First-principles data

formula	symmetry	system	functional	remark	computed band-gap energy [eV]
RhIrW	P21/m, #11	-	HSE06	-	0.00
Hf3MoC2N2	C2	-	PBEsol+DMFT	-	0.00
La4N2O3	C2/m, #12	(010) surface plane, 7.3 Å slab	HSE06	-	2.26
MgAg3In3	R-3	-	HSE06	-	0.00
HfSeTe	Cm, #8	isolated sheet, 2 layers thick	HSE06+D3(BJ)	-	0.31
SnBiTe3	P-31m	-	vdW-DF-C09	doubtful: the gap is so narrow that the bands may be crossed or inverted	0.02
CrHfSi	Pnma, #62	(001) surface plane, 11.7 Å slab	HISS	-	0.00
ZnBeMgTe3	P3m1, #156	(11-20) surface plane, 10.6 Å slab	HSE06	-	2.73
ZrNb3Al2C2	P3m1	-	HSE06	-	0.00
NiAlP	F-43m	-	PBEsol	-	0.00
MgZnBiSbN4	Pc	-	mBJ	-	1.42
Ga4Cr2Sc	I4/mmm, #139	(101) surface plane, 11.8 Å slab	PBEsol+DMFT	-	0.00
SrAu2ZnGa	I-4m2	(100) surface, 6.4 Å film	HSE06	-	0.00
Ga4Al2PBi5	R3, #146	-	r2SCAN	-	0.00
BiSbSSeTe	Pm, #6	-	HSEsol	-	0.46
HfTaSe2Te2	Cm	-	HSE03	-	0.00
HfNbCSn	-	thin film exposing the (10-10) face, thickness ≈ 8 Å, Pb substituted for the outermost Sn	PBEsol	-	0.00
Y2Ga3Al3	R-3m	(10-11) surface, 10.4 Å film	HSE06	-	0.00
W2Ti2C3	C2/m, #12	(001) surface plane, 5.1 Å slab	PBEsol+DMFT	-	0.00
ordered Ta0.5Nb0.5C	P4/nmm, #129	(100) surface plane, 6.3 Å slab	HSE06	-	0.00
Zr3Hf3B3N2	Cm, #8	-	HSE06	-	0.00
AgMgP	F-43m, #216	(110) surface plane, 10.7 Å slab	rSCAN	-	0.30
chalcopyrite Ga0.5Al0.5As	I-42d, #122	(110) surface plane, 14.0 Å slab	HISS+SOC	-	1.66
Sr2IrNiO6	I4/m	(100) surface, 5.5 Å film	HSE06	-	1.16
In3Ga2Sb5	I-4m2	(100) surface, 4.5 Å film	PBEsol	-	0.71
CsKS	P4/nmm	(100) surface, 7.6 Å film	HSEsol	-	2.22
AlGa2Ni2	-	thin film exposing the (11-20) face, thickness ≈ 8 Å, indices referred to the ordered cell, Si substituted for the outermost Al	HSE06	-	0.00
CuPd2V	P4/mmm, #123	(110) surface plane, 5.8 Å slab	r2SCAN	-	0.00
TaRb3Se2Po2	Fmm2, #42	-	TPSS	-	1.61
ZrRuIrAl	F-43m	-	PBEsol+DMFT	-	0.00
Cu2YMg2Ge2	R-3m, #166	-	PBEsol	-	0.00
Cu2Ti	Cmcm, #63	(010) surface plane, 9.0 Å slab	HSEsol	-	0.00